DFT results

r2SCAN+rVV10 gives a top Ca atom (originally bonded to 7 F) carrying 1 hfac (the surface has 1 F fewer) on CaF$_2$(111) (1.52 nm² surface cell) a Bader charge of the Ca atom of 1.69 e, a combined Bader charge of the ligands of -0.89 e, an outward shift of the Ca atom of -0.01 Å, a minimum Ca-surface bond length of 2.29 Å and a number of surface bonds retained by the Ca atom of 6.